Simulation summary

CaBi$_{2}$InO$_{6}$ [R3] was studied in r2SCAN, where its formation energy equals -1.72 eV per atom. CrNi [P4/mmm] was studied in r2SCAN, where its formation energy equals 0.00 eV per atom. Within r2SCAN, Hf$_{3}$Fe$_{2}$Ga$_{6}$ [Pmmn] is found to have a formation energy of -0.44 eV per atom. Within r2SCAN, CeP$_{7}$ [P2$_{1}$/c] is found to have a formation energy of -0.49 eV per atom.